DFT results

Q: What does mBJ give for Cs3NaTe [Pm-3m]?
A: The computed band gap is 0.58 eV.

Q: What does HSE06+D3(BJ) give for LuBrI2 [P21/m] ((010) biaxial strain, ε = -1.5%)?
A: The volume per atom is 33.3 Å^3/atom.

Q: What does PBEsol+D3(BJ) give for K3Ag3P2 [R-3m]?
A: The hole effective mass (harmonic mean over directions) is 0.404 mₑ.

Task: estimate the HSE06 result for La2PdAgGe2 [P-6m2].
Answer: computed band gap 0.00 eV

Q: What does PBEsol give for Zr3Au [Pm-3n] (with the lattice vectors of Ti3Au)?
A: The electron-phonon coupling constant λ is 0.555 and the mean free path of electrons at 300 K is 4.185 nm.

Q: What does HSE06 give for VCr3W2 [Amm2] (remark: doubtful: the reference from which the result counts may be unsound)?
A: The E_f is 0.48 eV/atom.

Task: estimate the HSE06 result for FrFeF6 [R-3].
Answer: softest optical mode frequency at q = 0 (negative if unstable) 15.28 cm^-1

Q: What does r²SCAN give for Cd3S2Se [C2/c]?
A: The E_f is -0.71 eV/atom.